formula; symmetry; case; method; remark; result; measured
monoclinic As2Sb2Te2Se; P2_1/m; -; rVV10; -; "density ρ 5.901 g/cc; mean nearest-neighbour distance 2.871 Å; lattice constant a 7.205 Å; unit cell dimension b 4.181 Å; c 13.81 Å; β (conventional cell) 100.3 deg"; -
Zn5Ir2La5; -; (100) film, about 12 Å thick (on the ordered crystal's own axes); HSE06; -; N(E) within ~0.2 eV of EF 0.668 states/eV per atom; -
monoclinic SbGaSe2Te; Pm; sheet, 1 layer; HSE06+D3; -; computed Eg 1.21 eV; -
Cs2HfBrI5; I4mm; -; HSE06; -; "computed width of the largest electronic gap close to EF 3.002 eV; computed highest occupied to lowest unoccupied eigenvalue gap 3.002 eV"; -
cubic vanadium metal (V); Im-3m; Pt at a substitutional site, 3.12% Pt; r2SCAN; -; "lattice constant a 2.984 Å; avg. dopant–NN distance (8 neighbors) 2.633 Å; ΔV/V (per-atom volumes) 0.072 %"; -
(11-20) trigonal ZnSrLiF6 surface; P312; 7.7 Å film; HSE06; -; N(E) within ~0.2 eV of EF 0.604 states/eV per atom; -
trigonal Al4InBAs6; P3m1; Ti on the In site, 1 in 4; PBEsol; doubtful: the moment doesn't fit the electron count, so bands are partly filled on this k-mesh; "cell spin magnetic moment 0.778 μ_B; highest spin magnetic moment among all atomic sites 0.472 μ_B"; -
KCNSe; P21/c; Na substituting for K, 1 in 8; HSE06; -; substitutional energy 0.39 eV; -
cubic ZrMg6O8; Fm-3m; -; HSE06; -; "computed width of the largest electronic gap close to EF 6.223 eV; computed highest occupied to lowest unoccupied eigenvalue gap 6.223 eV"; -
monoclinic ScLi3B2O6; P2_1/c; As on the O site (site 3 of 3), 1 in 24; DD-RSH-CAM; doubtful; computed width of the largest electronic gap close to EF 3.302 eV; -
(010) monoclinic In5Se surface; Cm; 5.8 Å film; r2SCAN; doubtful: it includes the strain energy of another functional's geometry; surface energy γ 0.33 J/m^2; -
(100) orthorhombic CuZrLa surface; Cmcm; 10.1 Å film; vdW-DF; -; E_vac − EF 2.70 eV; -
hexagonal iron monogermanide; P6/mmm; Cr on the Fe site, 1 in 18; HSE06; -; "N(E) within ~0.4 eV of EF 0.332 states/eV per atom; spin polarization near the Fermi level 7.40 %; highest spin magnetic moment among all atomic sites 2.735 μ_B"; -
monoclinic AgRhTe4; P2/m; -; optB86b-vdW; doubtful: it includes the strain energy of another functional's geometry; E_f -0.19 eV atom⁻¹; -
(11-20) rhombohedral Au6SrGe surface; R-3m; 6.9 Å film; PBEsol; -; surface energy γ 0.83 J/m^2; -
cubic AlRhRuTi; F-43m; Si on the Al site, 1 in 8; PBEsol; -; N(E) within ~0.4 eV of EF 0.348 states/eV per atom; -
orthorhombic Zr2MgN3; Pnma; -; PET-MAD-S 1.6 (machine-learned potential); without LO-TO splitting; highest optical phonon frequency at Γ 588 1/cm; -
orthorhombic Co4Zr3Hf3Si6; Amm2; -; r2SCAN; -; "lattice constant a 12.80 Å; unit cell dimension b 3.815 Å; c 9.959 Å"; -
Zr5Pb3; P63/mcm; neutral H interstitial, 32-atom cell; PBEsol; -; N(E) within ~0.4 eV of EF 0.759 states/eV per atom; -
ScAu8Ga2; P-1; (001) surface, 14.8 Å film; PBEsol; -; surface energy γ 0.89 J/m^2; -
monoclinic ZnLaF5; C2/c; neutral O at an interstitial site, 28-atom cell, from the pure elements; vdW-DF-cx; doubtful: it includes the strain energy of another functional's geometry; formation enthalpy 1.96 eV; -
orthorhombic tin(II) oxide (SnO); P2_12_12_1; (010) surface, 5.4 Å film; PBEsol; -; E_vac − E_CBM 3.44 eV; SnO (P4/nmm): electron affinity 3.8 eV (printed film about 4 nm thick, UPS)
monoclinic Bi5SbS2Te7; Cm; sheet, 1 layer; LDA; -; ionization potential (IP) 5.58 eV; -
(100) tetragonal SnNi6Se2 surface; I4mm; 5.5 Å film; PBEsol; -; E_vac − EF 4.70 eV; -